Simulation summary

## ZrV5 in Cmmm
PBEsol results
density ρ: 6.649 g/cm³
mean NN distance: 2.518 Å
a: 4.360 Å
b-axis length: 13.02 Å
lattice parameter c: 3.043 Å
⟨dNN⟩ (Zr site, 14-fold coordination): 2.889 Å

## SnZn3SSe3 in Pmm2
r2SCAN results
density ρ: 4.858 g/cm³
mean NN distance: 2.484 Å
a: 3.993 Å
b-axis length: 9.112 Å
lattice parameter c: 5.485 Å
⟨dNN⟩ (Sn site, 4-fold coordination): 2.876 Å

## monoclinic SbSe5 in #10
r2SCAN results
density ρ: 5.616 g/cm³
mean NN distance: 2.597 Å
a: 5.408 Å
b-axis length: 3.877 Å
lattice parameter c: 7.308 Å
β (conventional cell): 94.61 degrees

## orthorhombic aluminum(II) oxide (AlO) in #44
PBEsol results
density ρ: 2.441 g/cm³
mean NN distance: 1.811 Å
a: 2.948 Å
b-axis length: 8.281 Å
lattice parameter c: 4.789 Å
⟨dNN⟩ (Al site, 3-fold coordination): 1.815 Å

## orthorhombic PtNiCuRu in #47
r2SCAN results
density ρ: 13.60 g/cm³
mean NN distance: 2.585 Å
mean interatomic distance between copper and its 12 nearest neighbouring atoms: 2.628 Å
mean interatomic distance between ruthenium and its 12 nearest neighbouring atoms: 2.628 Å

## Ga3Al2P5 in Imm2
r2SCAN results
density ρ: 3.405 g/cm³
mean NN distance: 2.363 Å
a: 3.865 Å
b-axis length: 19.31 Å
lattice parameter c: 5.461 Å
⟨dNN⟩ (P site, 4-fold coordination): 2.366 Å

## cubic Hf2Ru6B in #225
r2SCAN results
density ρ: 12.64 g/cm³
mean NN distance: 2.254 Å
a: 8.000 Å
⟨dNN⟩ (Hf site, 12-fold coordination): 2.830 Å

## Ta2NbWS6 in R3
PBEsol results
density ρ: 8.051 g/cm³
mean NN distance: 2.420 Å
a: 5.679 Å
lattice parameter c: 18.41 Å
⟨dNN⟩ (S site, 4-fold coordination): 2.448 Å

## vacancy-ordered double perovskite rubidium hexabromostannate, biaxial ε∥ = +2.25%, (001) plane
r2SCAN results
density ρ: 4.027 g/cm³
mean NN distance: 2.885 Å
smallest first-neighbour distance of bromine: 2.612 Å
largest Br–ligand distance in the first coordination shell: 2.632 Å
strain perpendicular to the (001) plane: -2.398 %

## hexagonal TaWSe2Te2 in #187
r2SCAN+rVV10 results
density ρ: 9.044 g/cm³
mean NN distance: 2.665 Å
a: 3.475 Å
lattice parameter c: 13.66 Å
⟨dNN⟩ (Ta site, 6-fold coordination): 2.760 Å

## cubic ZrPt4Sn in #216
r2SCAN results
density ρ: 15.57 g/cm³
mean NN distance: 2.800 Å
a: 7.503 Å
⟨dNN⟩ (Pt site, 6-fold coordination): 2.653 Å

## rhombohedral lead metastannate (PbSnO3) in #160
r2SCAN results
density ρ: 8.986 g/cm³
mean NN distance: 2.113 Å
a: 5.789 Å
⟨dNN⟩ (Sn site, 6-fold coordination): 2.062 Å
experimental value: PbSnO3 (phase not stated): density = 8.1 g/cm³

## rhombohedral AgAl4 in #166
r2SCAN results
density ρ: 4.428 g/cm³
mean NN distance: 2.815 Å
a: 2.863 Å
lattice parameter c: 34.21 Å
⟨dNN⟩ (Ag site, 6-fold coordination): 2.813 Å

## ScLa2Ga3 in P4/mmm
PBEsol results
density ρ: 6.412 g/cm³
mean NN distance: 3.038 Å
a: 3.546 Å
lattice parameter c: 10.96 Å
⟨dNN⟩ (Sc site, 14-fold coordination): 3.168 Å

## rhombohedral NiZrF6 in #148
PBEsol results
density ρ: 3.481 g/cm³
mean NN distance: 1.983 Å
a: 5.621 Å
⟨dNN⟩ (Ni site, 6-fold coordination): 1.980 Å

## cubic CrPb4 in #229
r2SCAN results
remark: not the ground state
density ρ: 9.822 g/cm³
mean NN distance: 2.892 Å
a: 6.678 Å
⟨dNN⟩ (Pb site, 2-fold coordination): 2.892 Å